{"compound": "RhPd4Ni4", "system": "thin (100)-oriented layer, thickness t ≈ 8 Å (ordered-cell indices), Au substitution at the outermost Ni sites", "method": "PBEsol", "vacuum work function [eV]": 5.20}
{"compound": "monazite-type LaAsO4", "system": "neutral Va_As, 24 atoms/cell", "method": "r2SCAN+D3(BJ)-ATM", "total spin moment per cell [Bohr magnetons]": 1, "maximum atom-resolved spin moment [Bohr magnetons]": 0.313}
{"compound": "(010)-oriented BaSr2RhO5 surface", "space_group": "Immm, No. 71", "system": "11.9 Å thick layer", "method": "r2SCAN", "average distance from each atom to its closest neighbor [Å]": 2.160, "film thickness (nucleus to nucleus) [Å]": 11.31, "minimum atomic pair distance r_min [Å]": 1.921}
{"compound": "NaHgBiF6", "space_group": "P3, No. 143", "system": "neutral H_i, 27 atoms per supercell, pure elements as reference", "method": "HSE06", "remark": "doubtful: it includes the strain energy of another functional's geometry", "defect formation enthalpy ΔH_f [eV]": 0.91}
{"compound": "GaF3", "space_group": "R-3c", "system": "neutral F vacancy, 32-atom cell, F-rich", "method": "r2SCAN", "defect formation enthalpy ΔH_f [eV]": 5.94}
{"compound": "WIr", "system": "thin (110)-oriented layer, film thickness ~8 Å, {100}-oriented with respect to the parent cubic axes, Co in place of the outermost Ir", "method": "mBEEF", "density of states within about 0.2 eV of the Fermi energy [states/eV per atom]": 0.743, "spin polarization around the Fermi energy [%]": -18.73, "maximum atom-resolved spin moment [Bohr magnetons]": 1.615}
{"compound": "Ca2MnSe3", "space_group": "Cmcm, No. 63", "system": "Cu_Mn, 1/6 substitution", "method": "AK13", "total spin moment per cell [Bohr magnetons]": 24, "maximum atom-resolved spin moment [Bohr magnetons]": 4.358}
{"compound": "(110)-oriented CaMgAuIn surface", "space_group": "C2/m, No. 12", "system": "4.1 Å thick layer", "method": "rMS-RPBEl", "remark": "doubtful: it includes the strain energy of another functional's geometry", "surface energy γ [J m⁻²]": 0.81}
{"compound": "Ti3Ag3S8", "space_group": "R-3m, No. 166", "method": "PET-MAD-S 1.6 (machine-learned potential)", "arithmetic mean of the Voigt and Reuss shear moduli [GPa]": 12.65, "modulus of elasticity (Hill average) [GPa]": 35.95, "elastic stiffness coefficient c11 [GPa]": 109.2, "elastic stiffness coefficient c12 [GPa]": 55.26, "elastic stiffness coefficient c13 [GPa]": 61.24, "elastic stiffness coefficient c33 [GPa]": 105.3}
{"compound": "ZrTe3", "space_group": "P2_1/m, No. 11", "system": "two-dimensional structure, 3-layer", "method": "HSE06+D3(BJ)", "density of states within about 0.2 eV of the Fermi energy [states/eV per atom]": 0.218}
{"compound": "Hf2Pt2AlSb", "space_group": "I-42d", "system": "(110) surface, 6.6 Å film", "method": "HLE16", "vacuum work function [eV]": 4.31}
{"compound": "Ba2NiSbO6", "space_group": "I4/mmm, No. 139", "method": "r2SCAN", "length of lattice vector a [Å]": 5.672, "cell length c [Å]": 8.023}